With HSEsol, we obtain for SrAl2Se4 (space group I422) a V/N of 26.0 Å^3/atom.
With r²SCAN, we obtain for monoclinic K₅Fe₂P₄ (space group C2, No. 5) a largest local moment of 2.59 μ_B, a magnetisation μ_0M of 0.00 T and a magnetic energy difference ΔE = E_other − E_FM (lowest-energy other order) of -235.3 meV per magnetic atom.
With r²SCAN, we obtain for tetragonal Ba₂SrFe₂O₆ (space group I4/mmm, No. 139) a largest local moment of 3.60 μ_B, a magnetisation μ_0M of 0.00 T and a magnetic energy difference ΔE = E_other − E_FM (lowest-energy other order) of -244.4 meV per magnetic atom.
Calculations on tetragonal Mn₂FeCl₆ (space group P4₂/mnm, No. 136) with a study of an altermagnet's splitting in HSE06 (with r²SCAN+U's k-mesh correction) (remark: from a coarse k-mesh) yield a mean altermagnetic spin-splitting energy calculated with the HSE06 hybrid functional of 0.093 eV.
Calculations on rhombohedral YAuSn (space group R3m, No. 160) with r²SCAN+rVV10 yield a theoretical density of 9.23 g/cc, a ΔE vs. competing phases of 32 meV per atom, a cohesive energy of the solid of 4.81 eV per atom and a DOS at the Fermi level of 0.08 per eV per atom.
With r²SCAN, we obtain for tetragonal TaMnNi₂ (space group I4̄m2, No. 119) a self-consistent r2SCAN anisotropy field of 14.7 T, a self-consistent r2SCAN magnetic hardness parameter of 3.10, a (BH)max upper limit (r2SCAN, self-consistent) of 117 kJ/m³ and a μ_0M (r2SCAN) of 0.77 T.
With r²SCAN+rVV10, we obtain for monoclinic Ti₂ClF₅ (space group C2/m, No. 12) a largest local moment of 0.69 μ_B, a magnetisation μ_0M of 0.19 T and a magnetic energy difference ΔE = E_other − E_FM (lowest-energy other order) of 4 meV per magnetic atom.
With r²SCAN+U, we obtain for monoclinic CrVO₄ (chromium(III) vanadate) (space group C2, No. 5) a theoretical density of 4.16 g/cc and a ΔE vs. competing phases of 39 meV per atom.
With r²SCAN+rVV10, we obtain for orthorhombic Hg₂GeO₄ (space group Fddd, No. 70) a net spin moment of 0.00 μB per atom.
Calculations on monoclinic CsFeSnS₄ (space group Cm, No. 8) with r²SCAN linear response, Monte Carlo yield a linear-response Néel temperature T_N of 222 K.
Calculations on monoclinic LuScCl₃ (space group C2/m, No. 12) with r²SCAN yield an optical dielectric constant calculated with r2SCAN of 6.79.
Calculations on hexagonal FeSe (space group P63/mmc) with r²SCAN+rVV10 yield a formation energy of -0.27 eV per atom. In experiments on FeSe (P63/mmc), the formation enthalpy is -0.39 eV/atom (NiAs type, 298 K).
With HSEsol, we obtain for CsCaBi (space group P-62m) a net spin moment of 0.00 μB per atom.
Calculations on CuInF6 (space group P-31c) with r²SCAN yield a theoretical density of 4.97 g/cc, a ΔE vs. competing phases of 16 meV per atom and a cohesive energy of the solid of 3.66 eV per atom.
With HSE, we obtain for monoclinic Lu₂ZnZrO₆ (space group P2₁/c, No. 14) a computed VBM–CBM gap of 5.77 eV.
With r²SCAN+rVV10, we obtain for rhombohedral TlInBr₂ (space group R3̄m, No. 166) a formation energy of -0.79 eV per atom.
With r²SCAN, we obtain for rhombohedral InAlSb₂ (space group R3m, No. 160) a formation energy of -0.24 eV per atom.
Calculations on monoclinic Tl₂CoF₄ (space group C2/m, No. 12) with r²SCAN+U yield a formation energy of -2.12 eV per atom.
With r²SCAN, we obtain for trigonal CsAuSc₂S₄ (space group P3̄m1, No. 164) a formation energy of -1.68 eV per atom.
With r²SCAN+rVV10, we obtain for Tl2PbO2 (space group P-3m1) a K_0 of 38 GPa.
Calculations on cubic Ti₂CoAl (space group Fm3̄m, No. 225) with GGA-PBE yield a net spin moment of 0.00 μB per atom.
Calculations on tetragonal LiAlC (space group P4/nmm, No. 129) with r²SCAN+rVV10 yield a formation energy of -0.18 eV per atom.
Calculations on rhombohedral Zr₂NiAl₃ (space group R3̄m, No. 166) with r²SCAN yield a theoretical density of 5.37 g/cc, a ΔE vs. competing phases of 8 meV per atom, a cohesive energy of the solid of 5.10 eV per atom and a DOS at the Fermi level of 0.27 per eV per atom.
Calculations on alpha-manganese(IV) oxide with r²SCANh yield an E_g (r2SCANh) of 2.60 eV. When MnO2 (I4/m) is measured, the band gap is 1.3 eV (α).